Computed values

r²SCAN+rVV10 predicts that a shorted capacitor of polar (Pca21) HfO2 (111) between Ru(0001) electrodes (6 cation planes thick, hcp Ru strained to fit the film, abrupt single-domain model, polarization counted from cubic fluorite, with 1 O added for each outermost cation at its top interface, polarized away from the top interface, planes counted from the interface that the polarization points away from) (remark: not checked against measurements) has a layer-projected DOS at the Fermi energy, cation layer 1 of 0.0077 per eV per cation, a layer-projected DOS at the Fermi energy, cation layer 2 of 0.00040 per eV per cation, a layer-projected DOS at the Fermi energy, cation layer 3 of 2.9e-05 per eV per cation, a layer-projected DOS at the Fermi energy, cation layer 4 of 0.00026 per eV per cation, a layer-projected DOS at the Fermi energy, cation layer 5 of 0.0050 per eV per cation and a layer-projected DOS at the Fermi energy, cation layer 6 of 0.11 per eV per cation.
r²SCAN+rVV10 gives a short-circuited Ru(0001)/wurtzite AlN(0001)/Ru(0001) capacitor (8 cation planes thick, hcp Ru strained to fit the film, abrupt single-domain model, with 2/3 N added for each outermost cation at its top interface, polarized toward the top interface, planes counted from the interface that the polarization points away from) (remark: not checked against measurements) a layer-projected DOS at the Fermi energy, cation layer 1 of 0.0070 per eV per cation, a layer-projected DOS at the Fermi energy, cation layer 2 of 0.00071 per eV per cation, a layer-projected DOS at the Fermi energy, cation layer 3 of 7.4e-05 per eV per cation, a layer-projected DOS at the Fermi energy, cation layer 4 of 1e-05 per eV per cation, a layer-projected DOS at the Fermi energy, cation layer 5 of 2.5e-05 per eV per cation and a layer-projected DOS at the Fermi energy, cation layer 6 of 0.00020 per eV per cation.
r²SCAN+rVV10 gives a w-Al₀.₆₇Sc₀.₃₃N(0001) capacitor (Ir(111) electrodes, shorted, V = 0) (8 cation planes thick, ordered alloy with zigzag chains of the rarer cation, fcc Ir strained to fit the film, abrupt single-domain model, polarized from bottom to top, with one N moved from the film's outermost layer into the electrode at the top interface, one per 55 Å², neutral cell, planes counted from the interface that the polarization points away from) (remark: not checked against measurements) a layer-projected DOS at the Fermi energy, cation layer 1 of 0.042 per eV per cation, a layer-projected DOS at the Fermi energy, cation layer 2 of 0.0030 per eV per cation, a layer-projected DOS at the Fermi energy, cation layer 3 of 0.00060 per eV per cation, a layer-projected DOS at the Fermi energy, cation layer 4 of 9e-05 per eV per cation, a layer-projected DOS at the Fermi energy, cation layer 5 of 0.00018 per eV per cation and a layer-projected DOS at the Fermi energy, cation layer 6 of 0.00080 per eV per cation.
r²SCAN+rVV10 predicts that a tetragonal PbZr₀.₅Ti₀.₅O₃(001) thin film (space group P4mm) with vanadium (001) top and bottom electrodes shorted together (17 cation planes thick, ending in PbO, ordered alloy, bcc V strained to fit the film, single domain, planes counted from the interface that the polarization points away from) (remark: not checked against measurements; the electrode is strained by up to 5.3%; an interface reacted) has a layer-projected DOS at the Fermi energy, cation layer 1 of 0.26 per eV per cation, a layer-projected DOS at the Fermi energy, cation layer 2 of 0.028 per eV per cation, a layer-projected DOS at the Fermi energy, cation layer 3 of 0.0047 per eV per cation, a layer-projected DOS at the Fermi energy, cation layer 4 of 0.0013 per eV per cation, a layer-projected DOS at the Fermi energy, cation layer 5 of 0.00011 per eV per cation and a layer-projected DOS at the Fermi energy, cation layer 6 of 4.5e-05 per eV per cation.
r²SCAN+rVV10 gives an MFM capacitor at V = 0 (film: Pca21 Hf₀.₅Zr₀.₅O₂ (001), both electrodes: Mo (110)) (8 cation planes thick, ordered alloy, bcc Mo strained to fit the film, abrupt single-domain model, polarization counted from cubic fluorite, with V in place of all the outermost cations and 1/2 O added for each outermost cation at its top interface, polarized away from the top interface, planes counted from the interface that the polarization points away from) (remark: not checked against measurements) a layer-projected DOS at the Fermi energy, cation layer 1 of 2.2 per eV per cation, a layer-projected DOS at the Fermi energy, cation layer 2 of 0.046 per eV per cation, a layer-projected DOS at the Fermi energy, cation layer 3 of 0.0023 per eV per cation, a layer-projected DOS at the Fermi energy, cation layer 4 of 0.00012 per eV per cation, a layer-projected DOS at the Fermi energy, cation layer 5 of 5.3e-05 per eV per cation and a layer-projected DOS at the Fermi energy, cation layer 6 of 0.00059 per eV per cation.